First-principles data

According to r2SCAN meta-GGA, an O atom (bonded to 3 In and 1 Zn; to 2 In and 2 Zn without the defect; 3.78 Å from the defect) at an O vacancy (charge +2; the missing O was bonded to 1 In, 1 Ga and 2 Zn; nearest metals Zn at 1.6 Å, In at 2.3 Å, Zn at 2.3 Å, Ga at 2.7 Å and In at 3.4 Å) in amorphous InGaZnO$_{4}$ cooled from the melt at 270 K/ps (remark: not checked against measurements; a learned potential made the glass; without the cell's charged background, about 0.2 eV higher per unit of positive charge; with the core hole its sign may differ) has a ΔE$_{B}$(O 1s, initial state) with respect to the pristine-film O average of -0.33 eV and an initial-state contribution to the O 1s binding energy shift, referenced to the same atom with no defect present of 0.12 eV.